rutile (titanium dioxide), Ru substituting for Ti (Ru_{Ti}), charge 0, spin 1, about D2h symmetry, nucleus: Ti with 6 O at 1.91 to 1.99 Å, 2.93 Å from the atom with the most spin, mean of 2 alike
functional: DD-PBE0 on HSE06 geometries
net spin on the atom (in its Voronoi cell): -0.002 electrons

silicon, Co interstitial (Coᵢ), charge 0, spin 1/2, about D3d symmetry, nucleus: Si with 4 Si at 2.35 to 2.36 Å, 3.55 Å from the atom with the most spin, mean of 6 alike
functional: r2SCAN on HSE06 geometries
remark: not HSE06's ground state
net spin on the atom (in its Voronoi cell): 0.001 electrons